Calculated properties

[optB88-vdW] tetragonal SrZnIn₂Sn(100) surface (I4mm), slab thickness = 9.5 Å (remark: doubtful: it includes the strain energy of another functional's geometry): surface energy σ = 0.5 J m⁻²
[r2SCAN] CaPt2 (P63/mmc), (10-10) surface, 13.9 Å film: surface energy σ = 1.4 J m⁻²
[PET-OMat-S (machine-learned potential)] CdHgSSe (P3m1), (11-20) surface, 4.2 Å film: surface energy σ = 0.2 J m⁻²
[PET-OMat-S (machine-learned potential)] tetragonal Tl₂SeBr₆(101) surface (I4/m), slab thickness = 5.9 Å: surface energy σ = 0.0 J m⁻²
[PBEsol] tetragonal CaRhGa₃(100) surface (I4mm), slab thickness = 10.5 Å: surface energy σ = 1.1 J m⁻²
[PBEsol] orthorhombic Rb₂CuCl₂Br₂(110) surface (Cmce), slab thickness = 9.8 Å: surface energy σ = 0.2 J m⁻²
[PET-OMat-S (machine-learned potential)] tetragonal ZrNiSi(001) surface (I4/mmm), slab thickness = 12.9 Å: surface energy σ = 1.5 J m⁻²
[HSE12] monoclinic In₂AlAs₃(100) surface (C2), slab thickness = 12.6 Å (remark: doubtful: it includes the strain energy of another functional's geometry): surface energy σ = 0.7 J m⁻²
[r2SCAN] monoclinic Sc₂Zr₃Ni₂(110) surface (C2/m), slab thickness = 9.3 Å: surface energy σ = 1.7 J m⁻²
[PBEsol] tetragonal VSn(001) surface (I4/mmm), slab thickness = 7.4 Å: surface energy σ = 0.7 J m⁻²
[PBEsol] Heusler ScPt₂In(110) surface, slab thickness = 9.2 Å: surface energy σ = 1.2 J m⁻²
[r2SCAN] orthorhombic Au₃Cu(100) surface (Pmmn), slab thickness = 11.6 Å: surface energy σ = 0.9 J m⁻²
[r2SCAN+SOC] Sc2Pt5Zn (Pbam), (100) surface, 8.3 Å film (remark: doubtful: it includes the strain energy of another functional's geometry): surface energy σ = 2.1 J m⁻²
[r2SCAN] MoPt3Pd3 (P63/m), (0001) surface, 11.2 Å film: surface energy σ = 1.8 J m⁻²
[PBEsol] rhombohedral Mn₃C₂(0001) surface (R3̄c), slab thickness = 6.6 Å: surface energy σ = 3.0 J m⁻²
[HSE06] tetragonal AuAl₈(110) surface (I4/mmm), slab thickness = 12.0 Å (remark: doubtful: it includes the strain energy of another functional's geometry): surface energy σ = 1.0 J m⁻²
[PBEsol] SrGaAlS4 (P4/nbm), (101) surface, 9.2 Å film: surface energy σ = 0.7 J m⁻²
[r2SCAN] tetragonal TaPtZn₂(110) surface (P4mm), slab thickness = 4.0 Å: surface energy σ = 1.8 J m⁻²
[optB86b-vdW] MgLa2P2 (P4/mbm), (101) surface, 10.6 Å film (remark: doubtful: it includes the strain energy of another functional's geometry): surface energy σ = 1.6 J m⁻²
[HSE12s] Cu5Si (P-62m), (10-10) surface, 3.8 Å film (remark: doubtful: it includes the strain energy of another functional's geometry): surface energy σ = 1.3 J m⁻²
[r2SCAN+SOC] tetragonal YScRhPt(110) surface (P4mm), slab thickness = 4.7 Å: surface energy σ = 1.3 J m⁻²
[HSE06] TaRh (Pmma), (001) surface, 9.6 Å film (remark: doubtful: it includes the strain energy of another functional's geometry): surface energy σ = 2.5 J m⁻²
[r2SCAN] orthorhombic PbVO₃Cl(001) surface (Pnma), slab thickness = 10.7 Å: surface energy σ = 0.2 J m⁻²
[SevenNet-0 (machine-learned potential)] SrMgGa4 (P6/mmm), (10-10) surface, 11.8 Å film: surface energy σ = 0.7 J m⁻²